Crystal  Space group  Case  experiment  Theory  Result
CsAuBr3 perovskite  I4/mmm  neutral missing gold atom (2-fold site), 30 atoms/cell  undoped CsAuBr3 (distorted perovskite, I4/mmm): optical gap 1.6 eV (optical reflectivity)  DFT (PBE)  calculated widest gap near the Fermi level 1.203 eV
γ-Ni2SiO4  -  -  -  DFT (LDA)  calculated widest gap near the Fermi level 0.582 eV; calculated gap between filled and empty levels 0.582 eV
corderoite (Hg3S2Cl2)  I213  -  band gap 2.56 eV (indirect)  hybrid DFT (HSE06)  calculated widest gap near the Fermi level 3.181 eV; calculated gap between filled and empty levels 3.181 eV
zinc-blende ZnO  -  neutral missing oxygen atom, 32 atoms/cell  undoped ZnO (zinc blende, F-43m): band gap 3.27 eV  PBE0  calculated widest gap near the Fermi level 3.397 eV; calculated gap between filled and empty levels 3.397 eV